In5NAs3Sb (R3m) was studied in DFT-PBEsol, where its computed bandgap energy equals 0.00 eV.
Ga3AlCo2 (Pn-3m, cubic) was studied in DFT-r2SCAN, where its computed bandgap energy equals 0.00 eV.
ZnNiPtHf (I-4m2, tetragonal) was studied in mBEEF, where its computed bandgap energy equals 0.00 eV.
Within MVS, VSiSb(100) surface (P4/nmm, tetragonal) (film 5.3 angstroms in thickness) is found to have a computed bandgap energy of 0.00 eV.
Within PBEsol+DMFT, CrTi2CN2 (Immm, orthorhombic) is found to have a computed bandgap energy of 0.00 eV.
The (11-20) surface of Sc3HfPd4 (R-3m) (4.6 Å film) was studied in DFT-HSE06, where its computed bandgap energy equals 0.00 eV.
Within DFT-HSE06, Hg2Rb4O(010) surface (C2/m, monoclinic) (film 6.3 angstroms in thickness) is found to have a computed bandgap energy of 0.00 eV.
Hg3SnSe4 (I-42m, tetragonal) was studied in WC, where its computed bandgap energy equals 0.44 eV.